Simulation summary

| compound | symmetry | system | functional | result | measured |
|---|---|---|---|---|---|
| O17 S6 | P1 | - | derived from HSE06, and from the study of self-trapping (r2SCAN+rVV10, with the carrier's self-interaction removed), with any spin-orbit correction | calculated bandgap with any SOC correction, minus the depth of the hole polaron level 1.95 eV | - |
| Ge1 H2 Si4 | P-3m1 | - | the study of doping limits (r2SCAN+rVV10, against HSE06's band edges) | p-type pinning energy relative to the VBM -1.21 eV | - |
| Bi1 C6 N12 Y3 | R3 | - | r2SCAN meta-GGA | volume per atom 16.6 Å³ per atom | - |
| Ge3 O14 Ti1 Y4 | R-3m | - | r2SCAN meta-GGA | ρ 5.68 g/cm3; ΔE vs. competing phases 2 meV atom⁻¹; cohesive energy 6.35 eV per atom | - |
| Cl4 I2 K2 Pb1 Sn1 | P2₁/c | - | G0W0 with spin-orbit coupling | calculated E_gap 2.73 eV | - |
| As1 N50 Ta29 | Amm2 | - | r2SCAN meta-GGA | total magnetic moment per atom 0.00 μB per atom | - |
| half-Heusler TiIrAs | - | - | HSE06 hybrid DFT | calculated direct gap E_g^dir 1.66 eV; ρ 10.31 g/cm3; ΔE vs. competing phases -137 meV atom⁻¹ | - |
| Ni1 Rh2 V5 | P-4m2 | - | r2SCAN meta-GGA | highest magnetic moment on any atom 0.67 μB; saturation magnetic polarisation J_s 0.24 T; absolute DOS spin polarization at E_F 22 %; E(lowest non-FM order) − E(FM) 23.9 meV per magnetic atom | - |
| Pt1 Y1 | P6₃/mmc | - | DFT (PBEsol) | ρ 10.31 g/cm3; ΔE vs. competing phases 72 meV atom⁻¹; Fermi-level density of states 0.43 per eV per atom | - |
| (10-10)-oriented La1 Li1 Ni1 surface | P-62m | nonmagnetic calculation | r2SCAN meta-GGA | E_surf 0.62 J/m^2 | - |
| Al1 Cu1 Mg3 S5 | R3m | - | r2SCAN meta-GGA | B_0 80 GPa | - |
| Ba2 Br2 H5 Na2 Rb1 | I4/mmm | - | r2SCAN meta-GGA | B_0 24 GPa | - |
| (12-32)-oriented Ag14 Ca2 Pd3 surface | R-3m | - | r2SCAN meta-GGA | E_surf 1.00 J/m^2 | - |
| P2 S1 Se1 Si2 Ti1 | Pnma | - | r2SCAN meta-GGA | B_0 31 GPa | - |
| Bi1 Cl6 K3 | P2₁/c | - | the Bethe-Salpeter equation (on r2SCAN's bands) | lowest singlet exciton binding energy from the Bethe–Salpeter equation 1.672 eV; splitting between the lowest singlet and the lowest bright exciton 0.000 meV; offset above S_1 of the lowest singlet exciton that is not optically dark 0.000 meV; total oscillator strength f_tot of the first bright exciton 0.35 per nm³; lowest bright exciton oscillator strength for optimally polarised light 1.1 per nm³; E(S_1) − E(T_1) 802.8 meV | - |
| witherite (BaCO3) | Pnma | - | r2SCAN meta-GGA | ρ 4.30 g/cm3; ΔE vs. competing phases -391 meV atom⁻¹; cohesive energy 6.09 eV per atom | density 4.3 g/cm³ (synthetic) |
| Cr2V4N7 | P-6m2 | (10-17) surface | r2SCAN meta-GGA | E_surf 2.69 J/m^2 | - |
| CdAs2O6 | P-31m | - | r2SCAN meta-GGA | formation energy per atom -1.41 eV per atom | - |
| As1 Ca1 Ge16 Mg15 N31 | P1 | nonmagnetic calculation | r2SCAN meta-GGA | volume per atom 12.1 Å³ per atom | - |
| GaTeI | Pbca | Sb on Te's site | r2SCAN+rVV10, against HSE06's band edges | acceptor level above the VBM 0.90 eV; min(E_T − E_V, E_C − E_T) for the deepest defect level 0.90 eV | - |
| Au2 Cu1 Ta1 Te4 | Pma2 | hydrogen interstitial (Hᵢ) | the study of a defect (r2SCAN+rVV10, against HSE06's band edges) | ΔH_f of the defect at E_F = E_VBM + E_g/2 in its most favorable growth limit 1.41 eV | - |
| kyawthuite (bismuth antimonate) | - | - | HSE06 hybrid DFT | calculated E_gap 4.30 eV | - |
| Al1 Au1 Y2 | Fm-3m | - | r2SCAN meta-GGA | ρ 7.03 g/cm3; cohesive energy 4.44 eV per atom; Fermi-level density of states 0.528 per eV per atom | - |
| K1 Ni2 P4 | I4/mmm | - | DFT (PBEsol) | formation energy per atom -0.47 eV per atom | - |